[DFT-LDA] ZrSi2 (Cmcm), (001) surface, 9.2 Å film (remark: doubtful: it includes the strain energy of another functional's geometry): specific surface energy = 1.8 J/m2
[GGA-PBEsol] PtSeTe (Cm), Br_Te (site 1 of 3), substitution level 1/9: a = 12.09 angstrom, lattice parameter b = 3.892 angstrom, cell length c = 8.506 angstrom, average distance from the dopant site to its 3 nearest neighbors = 2.691 angstrom, lattice volume change on a per-atom basis = 0.163 %
[PET-OMAD-S (machine-learned potential)] MoP (P3m1), Sb substituting for P, 1 in 18: substitutional energy = 2.8 eV
[MACE-MPA-0 (machine-learned potential)] AlGaIn2O6 (P-6m2), neutral V_O (next to 3 Al), relative to the pure elements, supercell of 30 atoms: E_f = 6.1 eV